As2KRh2 (#139)
functional: r²SCAN
dν/dP of the highest-wavenumber mode: 4.2 cm-1/GPa
Grüneisen parameter of the highest-frequency mode: 0.71
smallest Gruneisen parameter of phonon modes at 50 cm-1 and above: 0.4
bulk modulus: 45 GPa

EuBi2O4Cl (P4/mmm), at 600 K
functional: r²SCAN
median heat-carrier speed in the least thermally conductive direction: 1.1 km/s
median lifetime of phonons carrying heat along the worst-conducting direction: 12 ps